First-principles data

Co3WZr2 (space group R-3m, No. 166) / r2SCAN / ⟨q_Bader⟩(Zr) 1.42 e / ⟨q_Bader⟩(W) -0.57 e / ⟨q_Bader⟩(Co) -0.75 e
NbInBa2O6 (space group Fm-3m, No. 225) / r2SCAN / highest-frequency O NQR line 0.636 MHz
SnAu3Mg (space group Pmmn, No. 59) / r2SCAN / volume-normalized absorption cross section of a small nanosphere in water (400–700 nm) 15 μm²/μm³ / volume-normalized absorption cross section of a small nanosphere in water (700–1350 nm) 2.3 μm²/μm³
BaAgS2O8 (space group C2/m, No. 12) / r2SCAN / elastic stiffness C44 29.9 GPa / elastic stiffness C55 12.0 GPa / elastic stiffness C66 6.4 GPa / elastic stiffness C15 9.0 GPa / elastic stiffness C25 0.3 GPa / elastic stiffness C35 -1.3 GPa
Sn3InNb10Ti2 (space group Pmmm, No. 47) / r2SCAN / occupation n_3d per Ti atom 2.8 / occupied Ti 3d band centre relative to EF -1.21 eV / occupation n_4d per Nb atom 4.3 / occupied Nb 4d band centre relative to EF -1.79 eV / occupation n_5s per In atom 1.1 / occupied In 5s band centre relative to EF -6.53 eV
Hf3Ge2P (space group Immm, No. 71) / r2SCAN / bulk modulus K 132 GPa
SnPd9Zr2 (space group P4/mmm, No. 123) / r2SCAN / occupation n_4d per Zr atom 2.8 / occupied Zr 4d band centre relative to EF -3.49 eV / occupation n_4d per Pd atom 9.3 / occupied Pd 4d band centre relative to EF -3.42 eV / occupation n_5s per Sn atom 1.4 / occupied Sn 5s band centre relative to EF -7.91 eV
ThAgRbS3 (space group Cmcm, No. 63) / HSE06 / computed band-gap energy 3.38 eV
HfNiF6 (space group R-3, No. 148) / HSE06 / computed band-gap energy 6.60 eV
InZnRh (space group Cmcm, No. 63) / r2SCAN / unscreened plasma frequency 5.52 eV / √⟨v_F²⟩ 6.56 ×10⁵ m/s / interconnect figure of merit ρλ 11.2 ×10⁻¹⁶ Ω m² / minimum plasma frequency 3.74 eV / largest principal value of ωp 6.51 eV / ρλ product along the best axis 8.80 ×10⁻¹⁶ Ω m²
BiY3Sb2 (space group Immm, No. 71) / r2SCAN+rVV10 / main component Vzz of the EFG tensor at Bi -2.16 ×10²¹ V/m² / Bi quadrupolar asymmetry parameter ηQ 0.14 / magnitude of e²qQ/h at the Bi site 22.0 MHz / highest-frequency Bi NQR line 3.67 MHz / main component Vzz of the EFG tensor at Sb 0.59 ×10²¹ V/m² / Sb quadrupolar asymmetry parameter ηQ 0.36
Cu4YLa3 (space group P4/mmm, No. 123) / r2SCAN / hyperbolic bandwidth 0.00 eV / average interband contribution to Im(ε) in the 800–2500 nm range 25
TcMgEu2O6 (space group C2/m, No. 12) / r2SCAN / computed band-gap energy 0.00 eV
Cs2ZnSiSe4 (space group Fddd) / r2SCAN+rVV10 / energy offset between the first and second valence bands 0.00 eV
WN (space group Cm) / r2SCAN / mean W Bader volume 12.2 Å³ / mean N Bader volume 9.6 Å³
alpha-Ti(HAsO4)2·H2O / r2SCAN / r2SCAN gap without SOC 3.60 eV
Nb2Zr2Sr3O12 (space group R-3m, No. 166) / r2SCAN / B/G ratio 1.84 / longitudinal sound velocity 7.78 km s⁻¹ / transverse sound velocity 4.37 km s⁻¹ / vm 4.86 km s⁻¹ / θ_Debye 600 K / κ_min 1.6 W/(m K)
Cm2PoS2 (space group P-3m1, No. 164) / r2SCAN+rVV10 shifted to the HSE06 gap / computed onset energy in excess of the band gap Eg 0.55 eV / direct optical absorption onset E_onset at 10 μm⁻¹ 3.06 eV / α_direct at λ = 589 nm 0.00 per μm / η_max of an ideal 0.5 μm thick solar cell (direct transitions only) 4.7 %
CuPt6Ba2Si (space group R-3m, No. 166) / r2SCAN / L* 78 / CIELAB a* (+ red, − green) 1 / color parameter b* 1 / CIELAB chroma C* 1
Cu3(PO4)2 (space group P21/c) / r2SCAN / total magnetic moment per atom 0.08 μB per atom
InZnNd (space group P63/mmc, No. 194) / r2SCAN / Zn–In nearest-neighbor distance 2.70 Å / Nd–Zn nearest-neighbor distance 3.32 Å
PdRhTe3 (space group Cmc21) / r2SCAN / unscreened plasma frequency 3.41 eV / √⟨v_F²⟩ 4.08 ×10⁵ m/s / interconnect figure of merit ρλ 18.8 ×10⁻¹⁶ Ω m² / minimum plasma frequency 3.17 eV / largest principal value of ωp 3.81 eV / ρλ product along the best axis 15.5 ×10⁻¹⁶ Ω m²
Sc6Ge2Te3Se (space group C2/m, No. 12) / r2SCAN / interband imaginary permittivity ε″ at 3 eV 10 / interband imaginary permittivity ε″ at 5 eV 7.6
GeS (space group I4/m, No. 87) / r2SCAN+rVV10 / energy offset between the first and second valence bands 0.13 eV
PuNpSr2O6 (space group P21/c, No. 14) / r2SCAN+U / Np–O nearest-neighbor distance 2.24 Å / Pu–O nearest-neighbor distance 2.24 Å / Sr–O nearest-neighbor distance 2.50 Å
Zn2Ag5Mg5 (space group R-3m, No. 166) / r2SCAN / real part of the dielectric constant at a wavelength of 633 nm -11 / imaginary permittivity ε″ at 633 nm 10
BiAgMg3 (space group P21/m, No. 11) / HSE06 / computed band gap with SOC 0.00 eV
RhLi4O4 (space group P-1, No. 2) / r2SCAN / Li–O nearest-neighbor distance 1.91 Å / Rh–O nearest-neighbor distance 1.99 Å
CoSc2Ge2 (space group C2/m, No. 12) / r2SCAN / total magnetic moment per atom 0.00 μB per atom
Ba3SrCa (space group Cmcm) / r2SCAN / elastic stiffness C44 9.6 GPa / elastic stiffness C55 1.9 GPa / elastic stiffness C66 9.1 GPa
YP3O9 (space group Cc) / r2SCAN / elastic stiffness C44 31.4 GPa / elastic stiffness C55 25.9 GPa / elastic stiffness C66 35.6 GPa / elastic stiffness C15 -17.7 GPa / elastic stiffness C25 -2.3 GPa / elastic stiffness C35 -2.9 GPa
Bi3Ti2Sb (space group Fmm2, No. 42) / r2SCAN / magnitude of ms(Ti) with SOC 0.71 μB